{"compound": "gas-phase ion-pair formation e⁻ + SbHMe → SbMe⁺ + H⁻ + e⁻", "method": "B2GP-PLYP-D3(BJ)//ωB97X-D3(BJ)", "remark": "not checked against measurements", "thermochemical reaction threshold ΔE(0 K) [eV]": 9.93}
{"compound": "Mn solute atom at the [001] symmetric tilt Σ5 (310) grain boundary in face-centred cubic Cu", "system": "Γ = 1/0.81 atoms/nm²", "method": "RPBE", "remark": "only its sign in r2SCAN was checked against measurements", "Rice-Wang strengthening energy per solute atom (positive = strengthening, negative = embrittling), solute in its most stable site on either fracture surface [eV]": 0.50}
{"compound": "HfO2 in the polar orthorhombic Pca2_1 phase", "system": "(001) film, +3% biaxial strain, homogeneous switching with exchange of the polar and spacer layers", "method": "DFT (LDA)", "remark": "not checked against measurements", "Ps = ΔP/2 along the c axis [μC/cm2]": 46.7}
{"compound": "amorphous SiO2 with 4.1 OH per nm²", "system": "reaction O-H* + GaCl3 → O-GaCl2* + HCl, 1.45 nm² cell, gas at 10 Pa", "method": "transition-state theory on r2SCAN+rVV10", "remark": "this method missed its lab check on sticking probabilities; one patch of a glass that a learned potential made; the adsorbed and transition states count from slightly different forms of the surface; the reference surface relaxed to a lower form; the slab has a lower form", "log10(r_net / s⁻¹) per site at 150 °C, competing reactions neglected": 2.8, "log10(r_net / s⁻¹) per site at 250 °C, competing reactions neglected": 4.1, "log10(r_net / s⁻¹) per site at 350 °C, competing reactions neglected": 3.8, "log10(r_net / s⁻¹) per site at 450 °C, competing reactions neglected": 3.3}
{"compound": "the gas-phase insertion RhCl(CO)2 + SiF2 → Rh(SiClF2)(CO)2", "method": "r2SCAN-D4//ωB97X-D3(BJ)", "remark": "the same calculation in ωB97M-V missed its lab check on transition metals' reaction enthalpies", "ΔH of reaction at 298 K [kJ mol⁻¹]": -237.5}
{"compound": "gas-phase reaction Hf(CH3O)(MeCp)2(CH3) + SiH3OH → Hf(OSiH3)(MeCp)2(CH3) + CH3OH", "system": "second reactant: a molecular model of a lone silanol, in its smallest model; surface modeled: silica", "method": "ωB97X-D3(BJ)", "change in entropy from reactants to products at 298 K and 1 bar [J/(mol K)]": -9.1, "vibrational zero-point term in ΔrH [kJ mol⁻¹]": 2.9}
{"compound": "dissociation of MoO(OH)Cl2* into MoO2Cl2* and H* on Si-terminated hexagonal MoSi2(10-11)", "method": "harmonic transition-state theory on rev-vdW-DF2", "remark": "this method missed its lab check on barriers", "log10 of the forward rate coefficient in s⁻¹ at 200 °C": 7.6, "log10 of the forward rate coefficient in s⁻¹ at 300 °C": 8.5, "log10 of the forward rate coefficient in s⁻¹ at 400 °C": 9.2, "log10 of the reverse rate constant in s⁻¹ at 300 °C, per site at unit coverages": 1.7}
{"compound": "the reaction SiH4* → SiH3* + H* on Mo(110) precovered with 1.7 (CH3)3CN per nm²", "system": "1.75 nm² cell", "method": "RPBE//rev-vdW-DF2", "remark": "not checked against measurements; an adsorbed state may be short-lived; it may split as it lands", "energy of reaction with all species adsorbed separately [eV]": -0.37}
{"compound": "porous OSG (SiCOH) network of composition Si27C18O45H54 with three Si atoms for every two methyl groups", "system": "one HCl molecule, guest stationary in the most stable position of one cell, its centre 2.74 Å from the nearest atom of the empty glass, nearest guest–host pair H–O at 1.79 Å", "method": "r2SCAN+rVV10", "remark": "the glass is a bond-switching model", "molecular Bader charge [e]": -0.03, "bond distance within the molecule [Å]": 1.312, "Δr_max of the host atoms [Å]": 0.26, "ΔE_strain of the amorphous host [eV]": 0.05}
{"compound": "gaseous YMe3", "method": "PBE0-D3(BJ)", "Y-C bond distance, center to ligand [Å]": 2.338, "central Y atomic charge from intrinsic atomic orbitals [e]": 1.43, "q(Y) of the central atom from Bader analysis [e]": 2.00}
{"compound": "gas-phase reaction of Ir(CH2CHCH2)(CO)3 with SiH2Cl2 giving the oxidative-addition product Ir(CH2CHCH2)(SiH2Cl)Cl(CO)3", "method": "PW6B95-D3(BJ)//ωB97X-D3(BJ)", "remark": "the same calculation in ωB97M-V missed its lab check on activation energies", "activation enthalpy ΔH‡ at 298 K for the singlet pathway from isolated reactants [kJ mol⁻¹]": 110.6}
{"compound": "polar orthorhombic ZrO2", "system": "Au atom occupying a Zr lattice site", "method": "hybrid DFT (HSE06)", "nearest-neighbour Au–O distance, charge state +1 [Å]": 1.98, "distance of the Au atom from the lattice site, charge +1 [Å]": 0.34, "nearest-neighbour Au–O distance, charge state 0 [Å]": 1.99, "distance of the Au atom from the lattice site, charge 0 [Å]": 0.31, "nearest-neighbour Au–O distance, charge state -1 [Å]": 1.98, "distance of the Au atom from the lattice site, charge -1 [Å]": 0.27}
{"compound": "scission of SiICH2CHCH2* into SiCH2CHCH2* and I* on the (011) face of PtSi terminated by Si (axes b < a < c)", "method": "rev-vdW-DF2", "remark": "not checked against measurements", "energy of reaction with all species adsorbed separately [eV]": -0.23}
{"compound": "Si", "space_group": "Fd-3m", "system": "ordered alloy with Ge substituting for 1 of 2 Si atoms, cell formula SiGe, SG F-43m, charge 0, shear plane (111), shear direction [11-2], other σij = 0", "method": "DFT (r2SCAN)", "shortest interatomic distance d(Si–Ge) at the highest stress for pairs that were neighbours before straining [Å]": 2.38, "d_max(Si–Ge) at peak stress over pairs that are neighbors at zero strain [Å]": 2.46}
{"compound": "Ca2Pd2Cd", "space_group": "Immm", "system": "r2SCAN structure, axes a < b < c", "method": "DFT (r2SCAN)", "ρ₀λ product along a (constant mean free path approximation) [×10⁻¹⁶ Ω m²]": 10.6, "(ρ₀λ)_b, constant mean free path [×10⁻¹⁶ Ω m²]": 15.3, "resistivity–mean free path product for transport along c, constant-λ approximation [×10⁻¹⁶ Ω m²]": 18.8, "resistivity scaling figure of merit ρλ (constant-λ approximation, from orientation-averaged σ) [×10⁻¹⁶ Ω m²]": 14.1}
{"compound": "Heusler Ni2ZnGe", "system": "single-crystalline, (001) top surface, I ∥ [110], specularity parameter p = 0 at all surfaces", "method": "r2SCAN + a Boltzmann size-effect model", "remark": "not checked against measurements; its bulk resistivity comes from a calculation that missed its lab check", "electrical resistivity as a 5 nm thin film at 295 K [uOhm cm]": 24.8, "electrical resistivity as a 10 nm thin film at 295 K [uOhm cm]": 19.6, "electrical resistivity as a 20 nm thin film at 295 K [uOhm cm]": 16.8}
{"compound": "amorphous InGaZnO4", "system": "O atom (bonded to 1 In, 1 Ga and 2 Zn at 1.86 to 2.25 Å), defect-free, quenched sample 1", "method": "HSE06 on r2SCAN geometries", "remark": "such values missed their lab check; a learned potential made the glass", "oxygen-17 quadrupolar coupling C_Q [MHz]": 2.74}
{"compound": "gaseous ZnEt2(NMe3)", "system": "name: diethyl(trimethylamine)zinc", "method": "B2GP-PLYP-D3(BJ)//ωB97X-D3(BJ)", "remark": "not checked against measurements", "vertical IP [eV]": 7.74, "adiabatic ionization energy [eV]": 6.90}
{"compound": "ferroelectric LiTaO3", "space_group": "R3c", "system": "Ga on Li's site", "method": "r2SCAN with HSE06 band edges", "remark": "the host's gap is unsure", "(2+/0) level relative to the valence band maximum [eV]": 5.03, "(2+/0) level's depth below the conduction band minimum [eV]": 0.41}
{"compound": "wurtzite GaN co-doped with Li (12.5% of cation sites) and Zr (25% of cation sites)", "system": "stress-free, Ga30Zr12Li6N48 SQS supercell, one configuration", "method": "DFT (r2SCAN)", "remark": "the same calculation in r2SCAN+rVV10 missed its lab check", "high-frequency relative permittivity ε∞ perpendicular to c": 5.99, "ε∞ parallel to c": 6.23}
{"compound": "H⁺ bonded to N at the 180° (21-30) domain wall in wurtzite GaN", "system": "IDB*, kink density 1 per 2.5 cells, wall displacement via kink migration, charge +1, wall coverage one defect per 87 Å²", "method": "r2SCAN on r2SCAN+rVV10 geometries", "remark": "not checked against measurements; uncorrected for its images' field, which can attract the wall", "defect–domain-wall binding energy (positive = attractive) [eV]": 0.550, "magnitude of the energy change of the defect from one domain to the other [eV]": 0.000}
{"compound": "Ru at an Zr site in a-Ni50Zr50", "system": "averaged over sites", "method": "DFT (r2SCAN)", "remark": "not checked against measurements; a learned potential made the glass; only 1 site gave a value; sites were chosen for an easy hop of the host's atom", "vacancy binding energy, Eb, with a neighbouring Zr vacancy (positive if attractive) [eV]": -0.18, "migration barrier into a neighboring Zr vacancy [eV]": 0.90}
{"compound": "gas-phase dissociation HfMeF3 → HfF3 + CH3", "method": "r2SCAN-D4//ωB97X-D3(BJ)", "remark": "not checked against measurements", "BDE at 0 K [eV]": 3.24}
{"compound": "CoAl", "space_group": "Pm-3m", "system": "free-standing 0.8 nm thick (110) film, 4 atomic layers, with 8.9 H atoms/nm² adsorbed in an ordered layer on the top face, 300 K, current along [1-10]", "method": "r2SCAN on rescaled PBEsol geometries", "remark": "not checked against measurements", "Sharvin conductance per unit width [G₀/nm]": 5.39, "ballistic Landauer conductance per cross-sectional area G/A [×10¹⁵ S/m²]": 0.523, "ballistic conductance per unit area normalised by its bulk value": 1.38, "fraction of bulk conductivity at the same constant scattering time": 1.02, "ballistic conductance normalised by that of the bare film for the same transport direction": 0.883}
{"compound": "Si(100)-(2×1), with one H on each dimer atom versus methylated amorphous SiO2 (a model of SiOCH), with 2.8 Si-CH3 and 1.4 OH per nm²", "system": "initial uptake of bis(ethylcyclopentadienyl)ruthenium after the inhibitor butylphosphonic acid (100 Pa; a layer with a one-molecule gap in each cell wherever it stays, which leaves SiOCH with none), at 10 Pa precursor", "method": "transition-state theory on optB88-vdW//r2SCAN+rVV10 (no better than guessing on published processes)", "remark": "r2SCAN+rVV10 missed its lab check on sticking probabilities; first steps on ideal surfaces, not a film's selectivity; one patch of a glass that a learned potential made; the limits are for a further step that takes 1 s or no time; the slab may have a lower form; this approach missed its lab check on selectivity; uptake on SiOCH may be too high", "lower bound on log10 of the ratio of the uptake rate on H-terminated Si to that on SiOCH at 150 °C": -28.8, "log10 uptake rate ratio (H-terminated Si/SiOCH, 150 °C, upper bound)": -25.1}
{"compound": "the reaction AlI3* → AlI2* + I* on Al-terminated Al3Ti(110)", "method": "harmonic transition-state theory on optB88-vdW//rev-vdW-DF2", "remark": "the same calculation in rev-vdW-DF2 missed its lab check on barriers; it probably has a faster way to split", "log10 of the forward rate coefficient in s⁻¹ at 200 °C": 12.2, "log10 of the forward rate coefficient in s⁻¹ at 300 °C": 12.2, "log10 of the forward rate coefficient in s⁻¹ at 400 °C": 12.2, "log10 of the reverse rate constant in s⁻¹ at 300 °C, per site at unit coverages": 11.8, "common logarithm of the reaction probability per molecule striking the surface from the gas at 300 °C": 0.0}
{"compound": "clean Al-terminated CuAl(001) surface (C2/m)", "system": "cut with its top layer 0.22 Å above the next (Al) layer, termination variant 1, 146 Å² surface cell, cell with β = 125°", "method": "DFT (r2SCAN)", "remark": "the bare face reconstructs in this cell", "top interlayer relaxation Δd12 (negative = contraction) [%]": -98.5}
{"compound": "cubic Ir", "space_group": "Fm-3m", "system": "platinum replacing iridium at the intrinsic stacking fault on the (111) plane", "method": "RPBE on r2SCAN geometries", "remark": "not checked against measurements", "E_seg at the site nearest the fault plane, negative for binding [eV]": -0.032}
{"compound": "first intermediate along the Si–N bond-breaking pathway for Si(OH)3-NHSiF3 (SiN_x cluster model) + HF in water", "system": "3 further explicit waters, etchant at 1 mol/L, associative path; at this point: adduct", "method": "ωB97M-V/SMD//B3LYP-D4", "bond order (Wiberg) of the Si–N linkage to the departing fragment": 0.67, "net atomic charge of the silicon centre from intrinsic atomic orbitals [e]": 1.89, "IAO atomic charge on the departing N atom [e]": -1.22, "Wiberg bond index of the newly formed Si–F bond": 0.44}
{"compound": "electron-impact ion-pair formation from gas-phase Mn(CO)4 producing Mn(CO)3⁻ and CO⁺", "method": "ωB97M-V//ωB97X-D3(BJ)", "remark": "not checked against measurements; the double hybrid and the other functionals disagree; a ground state's spin is unsure; spin-contaminated", "thermochemical reaction threshold ΔE(0 K) [eV]": 14.15}
{"compound": "asymmetric 48.6° grain boundary (2 -5 0)/(-14 -1 8) (Σ87) in CsCl-type RuAl", "method": "DFT (r2SCAN)", "excess volume divided by interface area, δV [Å]": 0.33, "d_min(Al-Al) [Å]": 2.48, "min. Al-Ru interatomic distance, d_min [Å]": 2.29, "d_min(Ru-Ru) [Å]": 2.38}
{"compound": "transition state 3 in the aqueous-phase Si–O scission of the SiO2 model cluster Si(OSiH3)F2-OSiH3 by HF", "system": "3 further explicit waters, etchant at 1 mol/L, associative path; at this point: Si-O breaks", "method": "B3LYP-D4/C-PCM", "Si(central)–O(leaving) bond length [Å]": 2.258, "modulus of the imaginary frequency ωi [cm⁻¹]": 152}